{"compound": "ordered AlSCl0.5Br0.5", "space_group": "Cm", "method": "HISS", "calculated smallest valence-to-conduction band gap at the same k-point [eV]": 5.031}